We ran r²SCAN on Zr4Te5S (C2/m) (-3% biaxial strain in the (010) plane) and found that its E(ε) − E(0) is 19.72 meV per atom and its average of the two in-plane principal stresses (tension taken as positive) is -4.084 GPa. We ran DFT-LDA on LaMnGe (P4/nmm) (-2% uniaxial strain along [001]) and found that its E(ε) − E(0) is 1.458 meV per atom and its axial stress under uniaxial loading (tensile positive) is -0.999 GPa. When tetragonal AgAlGeO₄ (I4̄, No. 82) (under biaxial strain of -2.4% in the (001) plane) is calculated with CHGNet 0.3.0 (machine-learned potential), the E(ε) − E(0) is 3.052 meV per atom and the average of the two in-plane principal stresses (tension taken as positive) is -1.405 GPa. When orthorhombic Ba₂SrTi₃O₉ (Amm2, No. 38) (-4.5% biaxial (010) strain at constant perpendicular cell length) is calculated with rigid-ion Morse (force field) (remark: doubtful), the E(ε) − E(0) is 72.72 meV per atom and the average of the two in-plane principal stresses (tension taken as positive) is -23.06 GPa. We ran BLYP on rhombohedral MgPb₃S₃Se (R3m, No. 160) (+4.5% biaxial (0001) strain at constant perpendicular cell length) and found that its E(ε) − E(0) is 29.89 meV per atom and its average of the two in-plane principal stresses (tension taken as positive) is 3.438 GPa. We ran GGA-PBEsol on tetragonal Zn₄SSePo₂ (I4̄2m, No. 121) (+2% [110] uniaxial strain) and found that its E(ε) − E(0) is 1.915 meV per atom and its axial stress under uniaxial loading (tensile positive) is 1.267 GPa. When SrO (P63/mmc) (-1% biaxial strain in the (11-20) plane) is calculated with rigid-ion Morse (force field), the E(ε) − E(0) is 1.575 meV per atom and the average of the two in-plane principal stresses (tension taken as positive) is -1.476 GPa. We ran MEAM (force field) on rhombohedral Fe₃Ni₅ (R3̄m, No. 166) (under biaxial strain of -1.6% in the (0001) plane) and found that its E(ε) − E(0) is 7.014 meV per atom and its average of the two in-plane principal stresses (tension taken as positive) is -6.470 GPa. When γ-Ti₃O₅ (shear strain of +4.5% between the [010] and [100] directions) is calculated with r²SCAN, the E(ε) − E(0) is 5.635 meV per atom and the σ_shear is 3.488 GPa. When hcp Cu (P6₃/mmc, No. 194) (under biaxial strain of +3% in the (0001) plane) is calculated with GFN1-xTB (tight binding), the E(ε) − E(0) is 7.110 meV per atom and the average of the two in-plane principal stresses (tension taken as positive) is 2.689 GPa. We ran SevenNet-0+D3(BJ) (machine-learned potential) on tetragonal MgSn₃O₄ (I4mm, No. 107) (shear strain of +2.4% between the [110] and [001] directions) and found that its E(ε) − E(0) is 0.064 meV per atom and its σ_shear is 0.052 GPa. We ran EAM (force field) on hexagonal Ti₂CuAl₃ (P6₃/mmc, No. 194) (shear strain of +1.2% between the [112̄0] and [0001] directions) (remark: doubtful: it relaxed to a cell whose proportions differ from the given one's by over 8%) and found that its E(ε) − E(0) is 0.139 meV per atom and its σ_shear is 0.234 GPa. We ran PET-OMAD-S (machine-learned potential) on rhombohedral BaMgAgGa (R3m, No. 160) (+1.2% [0001] uniaxial strain) and found that its E(ε) − E(0) is 0.441 meV per atom and its axial stress under uniaxial loading (tensile positive) is 0.446 GPa. We ran PET-MAD-S 1.6+D3(BJ) (machine-learned potential) on M'-LuTaO4 (P2/c) (+1.5% biaxial strain in the (010) plane, other dimensions held) and found that its E(ε) − E(0) is 7.179 meV per atom and its average of the two in-plane principal stresses (tension taken as positive) is 6.321 GPa. When monoclinic RbSc₅Te₄Se₄ (Cm, No. 8) (under biaxial strain of +1.2% in the (001) plane) is calculated with GGA-PBEsol, the E(ε) − E(0) is 1.635 meV per atom and the average of the two in-plane principal stresses (tension taken as positive) is 0.822 GPa. When tetragonal CuBeSe₂ (I4̄2d, No. 122) (uniaxial [110] strain of +1%, laterally clamped) is calculated with PET-OMat-S (machine-learned potential), the E(ε) − E(0) is 0.584 meV per atom and the axial stress under uniaxial loading (tensile positive) is 0.999 GPa.